Simulation summary

## reaction Rh(acac)(CO)2(g) + 9/2 chd(g) → Rh(s) + 9/2 C6H6(g) + 4 CO(g) + 2 H2(g) + 3 CH4(g), acac: acetylacetonate, chd: 1,3-cyclohexadiene
RPBE//rev-vdW-DF2 results
remark: this method missed its lab check, putting depositions too far uphill
electronic energy of reaction: -0.71 eV
ΔG at 200 °C with each gas at 1 bar: -6.63 eV
ΔG at 300 °C with each gas at 1 bar: -7.68 eV
ΔG at 400 °C with each gas at 1 bar: -8.74 eV

## reaction Co(Me-amd)2(g) + 2 Al(CH3)3(g) → Co(s) + 2 Al(Me-amd)(CH3)2(g) + C2H6(g), Me-amd: N,N'-dimethylacetamidinate
rev-vdW-DF2 results
remark: this method missed its lab check, putting depositions too far uphill
electronic energy of reaction: -4.77 eV
ΔG at 200 °C with each gas at 1 bar: -4.23 eV
ΔG at 300 °C with each gas at 1 bar: -4.15 eV
ΔG at 400 °C with each gas at 1 bar: -4.06 eV

## 5 Mo(CO)₆(g) + 3 SiHCl₃(g) + 3 H₂(g) → Mo₅Si₃(s) + 30 CO(g) + 9 HCl(g)
optB88-vdW//rev-vdW-DF2 results
remark: this method missed its lab check, putting depositions too far uphill
electronic energy of reaction: 29.81 eV
ΔG at 200 °C with each gas at 1 bar: 9.04 eV
ΔG at 300 °C with each gas at 1 bar: 5.07 eV
ΔG at 400 °C with each gas at 1 bar: 1.15 eV

## Ni(CO)₄ + AlH(CH₃)₂ reaction Ni(CO)₄(g) + 9 AlH(CH₃)₂(g) → NiAl₃(s) + 6 Al(CH₃)₃(g) + 4 CO(g) + 9/2 H₂(g)
RPBE//rev-vdW-DF2 results
remark: this method missed its lab check, putting depositions too far uphill
electronic energy of reaction: -2.65 eV
ΔG at 200 °C with each gas at 1 bar: -4.52 eV
ΔG at 300 °C with each gas at 1 bar: -4.92 eV
ΔG at 400 °C with each gas at 1 bar: -5.30 eV

## reaction 7 Al(CH3CH(CH2)CH3)3(g) + ZrBr4(g) → ZrAl3(s) + 4 Al(CH3CH(CH2)CH3)2Br(g) + 13 CH3C(CH2)CH3(g) + 13/2 H2(g)
RPBE//rev-vdW-DF2 results
remark: this method missed its lab check, putting depositions too far uphill
electronic energy of reaction: 4.81 eV
ΔG at 200 °C with each gas at 1 bar: -8.03 eV
ΔG at 300 °C with each gas at 1 bar: -10.32 eV
ΔG at 400 °C with each gas at 1 bar: -12.62 eV

## reaction Ni(acac)2(g) + 16 O3(g) → Ni(s) + 10 CO2(g) + 7 H2(g) + 16 O2(g), acac: acetylacetonate
RPBE//rev-vdW-DF2 results
remark: this method missed its lab check, putting depositions too far uphill
electronic energy of reaction: -54.12 eV
ΔG at 200 °C with each gas at 1 bar: -65.45 eV
ΔG at 300 °C with each gas at 1 bar: -67.58 eV
ΔG at 400 °C with each gas at 1 bar: -69.70 eV

## reaction 2 Co(iPr-amd)2(g) + 1/2 Si2Cl6(g) → Co2Si(s) + 7/2 CH3CH(CH3)NC(CH3)NC(CH3)CH3(g) + CH3CHCH2(g) + 1/2 CH3CN(g) + 3 HCl(g) + 1/2 NH3(g), iPr-amd: N,N'-diisopropylacetamidinate
rev-vdW-DF2 results
remark: this method missed its lab check, putting depositions too far uphill
electronic energy of reaction: 2.46 eV
ΔG at 200 °C with each gas at 1 bar: -3.12 eV
ΔG at 300 °C with each gas at 1 bar: -4.14 eV
ΔG at 400 °C with each gas at 1 bar: -5.16 eV

## the reaction NiCp(NO)(g) + 2 SiH2I2(g) → NiSi(s) + CpH(g) + SiI4(g) + 1/2 H2(g) + 1/2 N2(g) + H2O(g)
r2SCAN+rVV10//rev-vdW-DF2 results
remark: this method missed its lab check, putting depositions too far uphill
electronic energy of reaction: -3.73 eV
ΔG at 200 °C with each gas at 1 bar: -4.05 eV
ΔG at 300 °C with each gas at 1 bar: -4.15 eV
ΔG at 400 °C with each gas at 1 bar: -4.25 eV

## Hf(N(CH₃)₂)4 + 4 SiH₂I₂ → HfSi₂ + 2 SiI₄ + 4 CH₃NCH₂ + 6 H₂, with HfSi₂ as the solid and all other species gaseous
optB88-vdW//rev-vdW-DF2 results
remark: this method missed its lab check, putting depositions too far uphill
electronic energy of reaction: 5.00 eV
ΔG at 200 °C with each gas at 1 bar: 0.30 eV
ΔG at 300 °C with each gas at 1 bar: -0.52 eV
ΔG at 400 °C with each gas at 1 bar: -1.35 eV

## the reaction Cu(hfac)2(g) + 3 (CH3)3CNH2(g) → Cu(s) + Hhfac(g) + 3 CH3C(CH2)CH3(g) + 3 HCN(g) + 2 CO(g) + 6 HF(g), Hhfac: hexafluoroacetylacetone (enol), hfac: hexafluoroacetylacetonate
optB88-vdW//rev-vdW-DF2 results
remark: this method missed its lab check, putting depositions too far uphill
electronic energy of reaction: 6.16 eV
ΔG at 200 °C with each gas at 1 bar: -3.22 eV
ΔG at 300 °C with each gas at 1 bar: -4.97 eV
ΔG at 400 °C with each gas at 1 bar: -6.72 eV

## reaction 1/2 [CoCl2]2(g) + 5/4 Si2H6(g) → CoSi2(s) + 1/2 SiCl4(g) + 15/4 H2(g)
optB88-vdW//rev-vdW-DF2 results
remark: this method missed its lab check, putting depositions too far uphill
electronic energy of reaction: -3.80 eV
ΔG at 200 °C with each gas at 1 bar: -4.81 eV
ΔG at 300 °C with each gas at 1 bar: -4.99 eV
ΔG at 400 °C with each gas at 1 bar: -5.17 eV

## reaction 3 NiCp(NO)(g) + AlCl3(g) → Ni3Al(s) + 6 C2H2(g) + 3 CO(g) + 3/2 N2(g) + 3 HCl(g)
rev-vdW-DF2 results
remark: this method missed its lab check, putting depositions too far uphill
electronic energy of reaction: 11.49 eV
ΔG at 200 °C with each gas at 1 bar: 3.33 eV
ΔG at 300 °C with each gas at 1 bar: 1.83 eV
ΔG at 400 °C with each gas at 1 bar: 0.32 eV